With PBEsol, we obtain for the (11-20) surface plane of rhombohedral Ba2 Ni1 Zn1 [R3m] (6.5 Å film) an E<sub>surf</sub> of 0.58 J/m2. With PET-OMat-S (machine-learned potential), we obtain for the (010) surface plane of orthorhombic Al2 Ge2 Sr3 [Immm] (4.8 Å film) an E<sub>surf</sub> of 0.54 J/m2. Calculations on the (001) surface plane of monoclinic Ni3 Ru4 [C2/m] (15.2 Å film) with PET-OMat-S (machine-learned potential) yield an E<sub>surf</sub> of 2.46 J/m2. With HISS, we obtain for the (100) surface plane of tetragonal Br5 Cs2 Ni1 [I4mm] (15.0 Å film) (remark: doubtful: it includes the strain energy of another functional's geometry) an E<sub>surf</sub> of 0.10 J/m2. Calculations on the (110) surface plane of tetragonal Al2 Au7 Mg1 [I4/mmm] (8.5 Å film) with HSE06 (remark: doubtful: it includes the strain energy of another functional's geometry) yield an E<sub>surf</sub> of 0.92 J/m2. With MACE-MPA-0 (machine-learned potential), we obtain for the (010) surface plane of orthorhombic Ca2 Ni1 [Pnma] (3.9 Å film) an E<sub>surf</sub> of 0.62 J/m2. With r2SCAN, we obtain for the (001) surface plane of orthorhombic Co1 Ir6 Ru5 [Immm] (5.7 Å film) (remark: doubtful) an E<sub>surf</sub> of 3.30 J/m2. With MACE-MPA-0 (machine-learned potential), we obtain for the (10-10) surface plane of hexagonal Cr1 Rh5 [P-62m] (16.0 Å film) an E<sub>surf</sub> of 2.62 J/m2. Calculations on the (010) surface plane of monoclinic Ca3 Ni2 Sn4 [C2/m] (6.8 Å film) with PBEsol (remark: doubtful: the cell's symmetry or starting geometry may have kept it from a lower structure) yield an E<sub>surf</sub> of 0.98 J/m2. Calculations on the (010) surface of SnGeBi2Se5 [Cm] (11.6 Å film) with HSE06 yield an E<sub>surf</sub> of 0.08 J/m2. Calculations on the (100) surface plane of tetragonal Ca1 Ir1 Sn1 [P4/nmm] (6.6 Å film) with WC (remark: doubtful: it includes the strain energy of another functional's geometry) yield an E<sub>surf</sub> of 0.95 J/m2. Calculations on the (11-20) surface of CoPtGe4 [R-3m] (4.1 Å film) with BEEF-vdW (remark: doubtful: it includes the strain energy of another functional's geometry) yield an E<sub>surf</sub> of 0.84 J/m2. Calculations on the (010) surface plane of monoclinic Cs1 H1 Se1 [P2<sub>1</sub>/m] (11.1 Å film) with N12-SX (remark: doubtful: it includes the strain energy of another functional's geometry) yield an E<sub>surf</sub> of 0.15 J/m2. Calculations on the (100) surface of Ga5N2P2As [Imm2] (5.5 Å film) with GAM (remark: doubtful: it includes the strain energy of another functional's geometry) yield an E<sub>surf</sub> of 0.74 J/m2. With MACE-MPA-0 (machine-learned potential), we obtain for the (110) surface plane of tetragonal Al4 Rh1 Ru3 [P4/mmm] (10.5 Å film) an E<sub>surf</sub> of 2.26 J/m2. Calculations on the (100) surface plane of orthorhombic Co2 Ni1 Pd6 [Fmmm] (7.6 Å film) with LDA (remark: doubtful: it includes the strain energy of another functional's geometry) yield an E<sub>surf</sub> of 2.43 J/m2. Calculations on the (100) surface plane of orthorhombic Pd6 Pt2 V1 [Fmmm] (3.8 Å film) with PET-OMat-S (machine-learned potential) yield an E<sub>surf</sub> of 1.65 J/m2. Calculations on the (110) surface plane of tetragonal Al1 Pd5 Zn4 [P4/mmm] (8.8 Å film) with PBEsol yield an E<sub>surf</sub> of 1.34 J/m2. With r2SCAN, we obtain for the (100) surface plane of orthorhombic Mo1 V1 [Pmmn] (9.2 Å film) an E<sub>surf</sub> of 3.25 J/m2. With HSE06, we obtain for the (010) surface plane of orthorhombic Ag5 Cu1 [Amm2] (5.6 Å film) (remark: doubtful: it includes the strain energy of another functional's geometry) an E<sub>surf</sub> of 0.95 J/m2. Calculations on the (001) surface plane of orthorhombic B2 Mo1 Ni1 [Pnma] (4.5 Å film) with HSE06 (remark: doubtful: it includes the strain energy of another functional's geometry) yield an E<sub>surf</sub> of 2.31 J/m2. Calculations on the (110) surface plane of monoclinic K1 Li1 Mg1 O2 [C2/m] (9.5 Å film) with PBEsol yield an E<sub>surf</sub> of 1.19 J/m2. With HISS, we obtain for the (11-20) surface of Ni2AgIn2 [P-3m1] (8.6 Å film) (remark: doubtful: it includes the strain energy of another functional's geometry) an E<sub>surf</sub> of 1.12 J/m2. With PBEsol, we obtain for the (100) surface plane of tetragonal N1 Ti1 V1 [P4/nmm] (7.5 Å film) an E<sub>surf</sub> of 2.98 J/m2. With HISS, we obtain for the (100) surface plane of tetragonal Cd1 Li2 S4 Si1 [I-4] (5.6 Å film) (remark: doubtful: it includes the strain energy of another functional's geometry) an E<sub>surf</sub> of 0.51 J/m2. With PET-OMAD-S (machine-learned potential), we obtain for the (010) surface plane of monoclinic Ag1 Al1 Sr2 [P2<sub>1</sub>/m] (9.3 Å film) an E<sub>surf</sub> of 0.61 J/m2. With WC, we obtain for the (110) surface plane of chalcopyrite zinc germanium dinitride (9.6 Å film) (remark: doubtful: it includes the strain energy of another functional's geometry) an E<sub>surf</sub> of 1.85 J/m2. Calculations on the (110) surface plane of half-Heusler MgPdSb (15.5 Å film) with PBEsol yield an E<sub>surf</sub> of 0.99 J/m2. With PBEsol, we obtain for the (11-20) surface plane of rhombohedral Ag5 Cu2 [R-3m] (7.0 Å film) an E<sub>surf</sub> of 1.23 J/m2. Calculations on the (100) surface plane of monoclinic sodium carbodiimide (Na<sub>2</sub>CN<sub>2</sub>) [C2/m] (7.1 Å film) with LDA (remark: doubtful: it includes the strain energy of another functional's geometry) yield an E<sub>surf</sub> of 0.74 J/m2. With HSE06, we obtain for the (110) surface plane of tetragonal La2 Mg3 Sr1 [P4/mmm] (11.3 Å film) (remark: doubtful: it includes the strain energy of another functional's geometry) an E<sub>surf</sub> of 0.70 J/m2. Calculations on the (100) surface of WPtNi2 [I-4m2] (3.6 Å film) with r2SCAN yield an E<sub>surf</sub> of 2.71 J/m2.